crystal; symmetry; case; method; remark; result
GaAs; -; Zn–H complex (Zn_Ga–H_i), charge 0, atom: As with 1 Zn at 2.38 Å and 3 Ga at 2.44 Å, 2.4 Å from the defect; HSE06 ΔSCF on r²SCAN geometries; "such values missed their lab check; one k-point can split like atoms by about 0.3 eV"; As 3d core-level binding energy shift from the defect-free crystal -0.21 eV
4H-SiC; P63mc; As–C complex (AsSi–CSi), 4H polytype, charge +1, on the Si site with 4 C at 1.88 to 1.89 Å, atom: As with 4 C at 1.92 to 1.98 Å, part of the defect; PBEsol ΔSCF on r²SCAN geometries; such values missed their lab check; ΔEB(As 3d) relative to As_Si (q = +1) -0.03 eV
AlAs; -; Si–vacancy complex (SiAl–VAl), charge -2, atom: As with 3 Al at 2.40 to 2.41 Å, 2.2 Å from the defect; r²SCAN ΔSCF; "such values missed their lab check; one k-point can split like atoms by about 0.3 eV; less sure, as charge may have moved towards the hole"; "As 3d core-level binding energy shift from the defect-free crystal -1.51 eV; final-state contribution to the As 3d core-level shift relative to the perfect crystal -0.06 eV"
GaN; -; As–B complex (AsN–BGa), charge +2, atom: As with 1 N at 2.10 Å, 1 B at 2.16 Å and 3 Ga at 2.30 to 2.49 Å, part of the defect; PBEsol ΔSCF on r²SCAN geometries; such values missed their lab check; ΔEB(As 3d) relative to As_Ga (q = +2) -2.76 eV
CuAu-type In0.5Ga0.5As; -; Si–vacancy complex (SiIn–VGa), In and Ga in alternate (001) planes (the real alloy is mostly random), charge -2, atom: As with 1 Si at 2.36 Å, 1 Ga at 2.49 Å and 1 In at 2.63 Å, 2.4 Å from the defect; PBEsol ΔSCF on r²SCAN geometries; "such values missed their lab check; one k-point can split like atoms by about 0.3 eV"; As 3d core-level binding energy shift from the defect-free crystal -0.53 eV
Al2O3 film on the As-terminated GaAs(001) substrate; -; "As atom (bonded to 1 As at 2.51 Å and 2 Ga at 2.52 to 2.56 Å; 0.0 Å from the defect's centre; 0.8 Å into the GaAs from the interface) at an As dangling bond (backed by two Ga) (charge +1; 0.8 Å into the GaAs from the interface) in a stack"; r²SCAN ΔSCF on HSE06 geometries; "atoms' shifts narrowly missed their lab check; one small model of the interface"; EB(As 3d) − ⟨EB⟩(As 3d inside defect-free GaAs) 0.51 eV